Calculated properties

Compound; Space group; Functional; Calculated E_g^SOC [eV]
monoclinic LiSr2Al(CN2)4; C2/c; HSE06 hybrid DFT; 4.84
tetragonal Hf3TaNi12; P4/mmm; r2SCAN meta-GGA; 0.00
orthorhombic SrIrIn3Ga; Pmma; r2SCAN meta-GGA; 0.00
orthorhombic KCuAm2Se4; Cmcm; r2SCAN+rVV10; 0.00
TaNb3W4; Pmmm; r2SCAN meta-GGA; 0.00
orthorhombic ZrPd5Pt6; Immm; r2SCAN meta-GGA; 0.00
tetragonal Sr2Rh3ZnSb4; P-4m2; r2SCAN meta-GGA; 0.00
monoclinic CuSn2Sb3; Cc; HSE06 hybrid DFT; 0.00
tetragonal Hf3Pd12Cu; P4/mmm; r2SCAN meta-GGA; 0.00
orthorhombic Sc2HfRu2; Cmmm; r2SCAN meta-GGA; 0.00
trigonal AcSiI; P-3m1; r2SCAN+rVV10; 0.00
orthorhombic Ti4Pd3Pt; Pmmm; r2SCAN meta-GGA; 0.00
tetragonal PtAg5; P4/mmm; r2SCAN meta-GGA; 0.00
PuSe; R-3m; r2SCAN meta-GGA; 0.00
tetragonal LaAu2Ga2; I4/mmm; r2SCAN meta-GGA; 0.00
ZnTe5; Cmmm; r2SCAN+rVV10; 0.00
Yb2AmTaO6; P21/c; r2SCAN meta-GGA; 0.00
tetragonal CaHfNbIr2; I-4m2; r2SCAN meta-GGA; 0.00
orthorhombic LaIrCuGa5; Imm2; r2SCAN meta-GGA; 0.00
KNiNp2S4; Cmcm; r2SCAN meta-GGA; 0.00
cubic WRu2Be; Fm-3m; r2SCAN meta-GGA; 0.00
InTa2Se4; Imm2; r2SCAN+rVV10; 0.00
rhombohedral BiIrS2; R-3m; HSE06 hybrid DFT; 0.00
monoclinic Ag3MnI2Cl6; C2/m; r2SCAN+U+rVV10; 0.00